Simulation summary

alpha-quartz SiO2, complex of F on the O site and Al on the Si site (FO–AlSi), charge state 0 by r²SCAN (remark: such values missed their lab check) → initial-state O 1s core-level shift (CLS) in binding energy vs. pristine bulk, mean over 3 atoms 2.1 Å from the defect centre -0.92 eV, initial-state ΔBE(Si 2p) vs. defect-free crystal (single atom at r = 2.5 Å from defect center) 1.07 eV, initial-state ΔBE(O 1s) vs. defect-free crystal (single atom at r = 3.0 Å from defect center) 0.58 eV, initial-state ΔBE(O 1s) vs. defect-free crystal (single atom at r = 3.3 Å from defect center) 0.59 eV, initial-state ΔBE(Si 2p) vs. defect-free crystal (single atom at r = 3.3 Å from defect center) -0.45 eV, initial-state ΔBE(O 1s) vs. defect-free crystal (single atom at r = 3.4 Å from defect center) 0.07 eV
m-HfO2, As on the Hf site (AsHf), charge state -1 by r²SCAN (remark: such values missed their lab check) → initial-state ΔBE(O 1s) vs. defect-free crystal (single atom at r = 2.7 Å from defect center) -0.73 eV, initial-state O 1s core-level shift (CLS) in binding energy vs. pristine bulk, mean over 2 atoms 3.5 Å from the defect centre -0.08 eV, initial-state ΔBE(O 1s) vs. defect-free crystal (single atom at r = 4.6 Å from defect center) -0.41 eV
alpha-Al2O3, Ge on the Al site (GeAl), charge state -1 by r²SCAN (remark: such values missed their lab check) → initial-state O 1s core-level shift (CLS) in binding energy vs. pristine bulk, mean over 3 atoms 2.1 Å from the defect centre -0.95 eV, initial-state O 1s core-level shift (CLS) in binding energy vs. pristine bulk, mean over 3 atoms 2.3 Å from the defect centre -0.78 eV, initial-state O 1s core-level shift (CLS) in binding energy vs. pristine bulk, mean over 2 atoms 3.2 Å from the defect centre -0.32 eV, initial-state O 1s core-level shift (CLS) in binding energy vs. pristine bulk, mean over 2 atoms 4.2 Å from the defect centre -0.62 eV
ordered Hf0.5Zr0.5O2 in Pc, complex of a native O interstitial and W on the Hf site (O_i–W_Hf), polar orthorhombic phase, alternating Hf/Zr (001) layers, charge state 0, O site coordinated by 2 Hf (2.04–2.13 Å) and 1 Zr (2.17 Å) by r²SCAN (remark: such values missed their lab check) → initial-state O 1s core-level shift (CLS, binding-energy scale) from pristine bulk for one atom in the shell 3.0 Å from the defect center, higher in value of the shell's 2 site classes 0.19 eV, initial-state ΔBE(O 1s) vs. defect-free crystal (single atom at r = 3.1 Å from defect center) 0.02 eV, initial-state ΔBE(O 1s) vs. defect-free crystal (single atom at r = 3.2 Å from defect center) -0.80 eV, initial-state ΔBE(O 1s) vs. defect-free crystal (single atom at r = 3.4 Å from defect center) 0.29 eV, initial-state ΔBE(O 1s) vs. defect-free crystal (single atom at r = 3.6 Å from defect center) -0.10 eV